amorphous Si3N4 network, one He atom, at one supercell's bottleneck, ringed by 4 Si and 4 N atoms and centred 1.75 Å from the nearest atom of the empty host, with a closest He–N contact of 1.98 Å; transition-state theory on r²SCAN+rVV10 (remark: not checked against measurements; a learned potential made the glass; uncertain by an order of magnitude or more; a real film may be far more permeable); decimal logarithm of the permeability P (mol m⁻¹ s⁻¹ Pa⁻¹) of that simulation cell in the dilute-gas limit at 25 °C: -51.2; decimal logarithm of the permeability P (mol m⁻¹ s⁻¹ Pa⁻¹) of that simulation cell in the dilute-gas limit at 200 °C: -37.1; decimal logarithm of the permeability P (mol m⁻¹ s⁻¹ Pa⁻¹) of that simulation cell in the dilute-gas limit at 400 °C: -30.0; decimal logarithm of the permeability P (mol m⁻¹ s⁻¹ Pa⁻¹) of that simulation cell in the dilute-gas limit at 900 °C: -22.8
amorphous organosilicate dielectric (SiCOH) with a CH2 bridge fraction of 0.25 (model composition Si32C16O48H32), one Ar atom, at the bottleneck of one simulation cell, in a ring of 8 Si, 2 C and 6 O atoms, centered 1.72 Å from the nearest atom of the unperturbed glass, shortest contact Ar–H 2.66 Å; transition-state theory on r²SCAN+rVV10 (remark: not checked against measurements; the glass is a bond-switching model; may hold only below about 10^5 Pa; uncertain by an order of magnitude or more; a real film may be far more permeable); decimal logarithm of the permeability P (mol m⁻¹ s⁻¹ Pa⁻¹) of that simulation cell in the dilute-gas limit at 25 °C: -24.5
carbon-doped oxide (SiCOH) with one CH3 for every three Si (amorphous Si30C10O55H30 model), one H2O molecule, at one supercell's bottleneck, ringed by 10 Si and 10 O atoms and centred 2.58 Å from the nearest atom of the empty host, with a closest H–O contact of 1.86 Å; transition-state theory on r²SCAN+rVV10 (remark: not checked against measurements; the glass is a bond-switching model; may hold only below about 10^4 Pa; uncertain by an order of magnitude or more; a real film may be far more permeable); decimal logarithm of the permeability P (mol m⁻¹ s⁻¹ Pa⁻¹) of that simulation cell in the dilute-gas limit at 25 °C: -15.5
amorphous HfO2 network, one Kr atom; transition-state theory on PBE0-D3(BJ) on r²SCAN+rVV10 geometries (remark: not checked against measurements; a learned potential made the glass; uncertain by an order of magnitude or more; a real film may be far more permeable; in some cells the gas only turns or shifts at the saddle, or the barrier is only a lower bound for its path, or a lower path may be missing, or one of the path's saddles is unconfirmed, so the barrier may be too low); lg P at 25 °C (permeability P in mol/(m·s·Pa), dilute permeant, median over 5 cells): -121.6; lg P at 200 °C (permeability P in mol/(m·s·Pa), dilute permeant, median over 5 cells): -82.0; lg P at 400 °C (permeability P in mol/(m·s·Pa), dilute permeant, median over 5 cells): -61.9